First-principles data

amorphous SiO₂ with 4.1 OH/nm², reaction O-H* + HfCl4 → O-HfCl3* + HCl at a full inhibitor layer of butyl(dimethylamino)dimethylsilane (bound by SiMe2(nBu)(NMe2) + H* → SiC6H15* + C2H7N; 2.1 per nm²), less one molecule per cell,, 1.45 nm² slab cell, gas phase at 10 Pa by transition-state theory on HSE06-D3(BJ)//r²SCAN+rVV10 (remark: not checked against measurements; one patch of a glass that a learned potential made; the slab has a lower form; with estimated vibrations) -> Arrhenius activation energy of the reaction from the adsorbed state at 250 °C 0.60 eV, decadic logarithm of the rate coefficient in s⁻¹ for reaction out of the adsorbed state at 250 °C 7.3, log10 of the rate constant of the reverse reaction in s⁻¹ at 250 °C 9.8, base-10 logarithm of the reactive sticking coefficient, 250 °C -0.4